Within r2SCAN, an O atom (neighbours Ga at 1.85 Å (which has 4 O), In at 2.02 Å (5 O), In at 2.13 Å (5 O)) in amorphous phase of InGaZnO4 (3 K/ps quench) (defect-free, melt-quenched sample 8) (remark: not checked against measurements; a learned potential made the glass) is found to have an initial-state O 1s core-level shift (CLS) from the mean O binding energy in the defect-free film of 0.30 eV.